First-principles data

formula; space group; method; a [Å]; c [Å]; density [g/cc]; average nearest-neighbor distance [Å]; minimum first-shell distance around Ti [Å]; first-shell Ti bond distance (max.) [Å]
S5 Se1 Ta1 Ti2; P3m1; r2SCAN+D3(BJ); 3.410; 17.45; 4.877; 2.445; 2.413; 2.424